Calculated properties

DFT (r2SCAN) gives CuAu12Zn3 in #123 a zz component of the Cu electric-field-gradient tensor in its principal axis system of 0.17 ×10²¹ V/m², an asymmetry parameter η of the Cu EFG tensor of 0.00, a Cu NQCC (absolute value) of 0.884 MHz and a highest Cu NQR frequency of 0.442 MHz.
DFT (r2SCAN) predicts that Rh2Al9 in P21/c has a mean net atomic charge of Rh from Bader analysis of -5.06 e and a mean net atomic charge of Al from Bader analysis of 1.12 e.
GW (G0W0 from r2SCAN) predicts that RuC4O4 in #72 has a calculated band gap of 3.55 eV.
DFT (r2SCAN) gives VIrZn2 in #216 a V 3d orbital occupancy per atom of 4.2, a normalized first moment of the occupied V 3d projected density of states about the VBM of -1.97 eV, an Ir 5d orbital occupancy per atom of 8.2, a normalized first moment of the occupied Ir 5d projected density of states about the VBM of -3.33 eV, a Zn 3d orbital occupancy per atom of 10 and a normalized first moment of the occupied Zn 3d projected density of states about the VBM of -7.63 eV.
DFT (r2SCAN) predicts that Sc2TiZnO in P4/mmm has an average Bader volume of Sc of 11.8 Å3, an average Bader volume of Ti of 14.4 Å3, an average Bader volume of Zn of 28.6 Å3 and an average Bader volume of O of 11.0 Å3.
DFT (r2SCAN) gives CrFe2Zn in #35 a mean net atomic charge of Cr from Bader analysis of 0.23 e, a mean net atomic charge of Fe from Bader analysis of -0.04 e and a mean net atomic charge of Zn from Bader analysis of -0.16 e.
DFT (r2SCAN) predicts that ZrZn2Al5 in #139 has a crystal density of 4.52 g/cm3.
r2SCAN+rVV10 predicts that N2BrCl in #15 has a distance to the convex hull of 18 meV/atom, an atomisation energy per atom of 3.17 eV/atom and a crystal density of 2.33 g/cm3.
DFT (r2SCAN) predicts that α-V5As3 has a highest spin moment in any atom-centred sphere of 1.11 Bohr magnetons, a splitting between spin-up and spin-down bands averaged over the top 1 eV of filled states of 0.018 eV, an average spin splitting within 1 eV above the conduction band minimum of 0.021 eV, a largest transport spin polarization of 0.0 % and a ΔE (lowest non-altermagnetic order minus lowest altermagnetic order) of 15 meV per magnetic atom.
DFT (r2SCAN) gives Pt4Cu3Ge in #139 a real part of the dielectric function at 633 nm of -1.8 and an ε_2 at 633 nm of 22.
hybrid DFT (HSE06) predicts that LiBiMgO4 in #74 has a calculated minimum vertical gap between the valence and conduction bands of 2.64 eV, a calculated E_g (with SOC) of 2.66 eV and a calculated minimum vertical band gap in the presence of SOC of 2.66 eV.
r2SCAN+U gives Eu2Cu(SO4)2(TeO3)2 in #2 an average Bader volume of Eu of 15.0 Å3, an average Bader volume of Cu of 8.9 Å3, an average Bader volume of Te of 18.1 Å3, an average Bader volume of S of 3.5 Å3 and an average Bader volume of O of 14.8 Å3.
DFT (r2SCAN) gives BaPd2Ag10 in Fmmm an absorption cross section per unit volume of a small sphere in water from 400 to 700 nm of 32 μm²/μm³ and an absorption cross section per unit volume of a small sphere in water from 700 to 1350 nm of 4.2 μm²/μm³.
DFT (r2SCAN) gives Sn2IF3 in #20 a formation enthalpy of -1.95 eV/atom.
DFT (r2SCAN) predicts that BaSi7P10 in #1 has a dE_g/dP of -48.1 meV/GPa, a calculated V(dE_g/dV) of 2.83 eV, a calculated derivative of the smallest direct gap with respect to ln V of 3.08 eV and a bulk modulus B of 58.9 GPa.
r2SCAN+rVV10 gives Y4Cu3Bi8 in #115 a real part of the dielectric function at 633 nm of 3.5 and an ε_2 at 633 nm of 17.
r2SCAN+U predicts that tetragonal BiCoO3 has a cell volume per atom of 13.2 Å³/atom.
DFT (r2SCAN) gives Zr2Au3 in #129 a Zr–Au nearest-neighbor distance of 2.89 angstrom and a nearest-neighbour Au–Au distance of 2.90 angstrom.
DFT (r2SCAN) gives Zr3MnN in #63 a DOS(E_F) of 0.69 per eV per atom.
DFT (r2SCAN) predicts that TlCuZrSeS2 in #63 has an electron effective mass m* of 0.88 m0.
DFT (r2SCAN) gives Sc2CoNiGa in Imm2 an average Bader volume of Sc of 11.3 Å3, an average Bader volume of Co of 18.7 Å3, an average Bader volume of Ni of 18.2 Å3 and an average Bader volume of Ga of 18.6 Å3.
DFT (r2SCAN) predicts that Ba5IrAg in #15 has a DOS(E_F) of 0.62 per eV per atom.
DFT (r2SCAN) gives Y4CoCu3 in #25 a worst-axis resistivity scaling figure of merit ρ_0 × λ of 37.6 ×10⁻¹⁶ Ω m² and a current spin polarization of 18 %.
DFT (r2SCAN) predicts that wöhlerite (Na2Ca4ZrNbSi4O17F) has a zz component of the Zr electric-field-gradient tensor in its principal axis system of 4.27 ×10²¹ V/m², an asymmetry parameter η of the Zr EFG tensor of 0.98, a Zr NQCC (absolute value) of 18.2 MHz, a highest Zr NQR frequency of 4.82 MHz, a zz component of the Nb electric-field-gradient tensor in its principal axis system of -6.94 ×10²¹ V/m² and an asymmetry parameter η of the Nb EFG tensor of 0.49.